CsCdTl3 [P4/nmm]; DFT-r2SCAN; magnetic moment per atom: 0.0 Bohr magnetons per atom